Calculated properties

## alpha-cristobalite SiO<sub>2</sub> (101) surface carrying 4.9 × 10¹⁴ single silanols/cm², band of the O-H stretch of weakly hydrogen-bonded OH bonded to Si (the highest in wavenumber of 3 such; one mode per cell) at the reacting site after the step O-H* + HfI4 → O-HfI3* + HI, cell area 1.6 nm²
r2SCAN+rVV10 results
remark: such values missed their lab check in r2SCAN+rVV10; the product may have lower forms; rough for a hydrogen-bonded group
anharmonic wavenumber (Morse estimate): 3590 cm-1